DFT results

| compound | system | theory | Fermi contact hyperfine coupling a_iso of ¹⁷O [MHz] | axial component of the ¹⁷O hyperfine tensor, (A∥ − A_iso)/2 [MHz] | CQ(¹⁷O) [MHz] | net spin within the atom's Voronoi cell [electrons] |
|---|---|---|---|---|---|---|
| monoclinic hafnia | vanadium substitutional on Hf, charge 0, spin 1/2, about C1 symmetry, nucleus: O with 1 V at 1.95 Å and 2 Hf at 2.05 to 2.06 Å, 1.95 Å from the atom with the most spin | PBEsol on HSE06 geometries | 2.64 | -3.14 | -2.23 | 0.005 |